DFT results

Q: What does rev-vdW-DF2 give for the lead tin iodide Pb₂SnI₆ (P3m1) (ε_biax = +4.5% in the (0001) plane)?
A: The cell length a is 4.742 Å, the c is 20.17 Å, the crystallographic density D_x is 5.473 g/cm³, the mean NN distance is 3.265 Å, the shortest center-to-vertex distance in the Sn coordination polyhedron is 3.243 Å and the maximum first-shell bond length around tin is 3.243 Å.

Q: What does PBE+D3(BJ) give for ReWS₂Se₂ (P6̄m2) ([11̄00] axis strained uniaxially by -1%)?
A: The cell volume per atom is 18.0 A^3/atom.

Q: What does r²SCAN give for the cobalt platinum nickel silicide Co₂PtNiSi₄ (Pm)?
A: The DOS within ~0.2 eV of E_F is 0.214 states/eV per atom.

Task: estimate the rSCAN result for the potassium silver chloride KAgCl₂ (P3̄m1).
Answer: m_h* (harmonic average over directions) 1.570 mₑ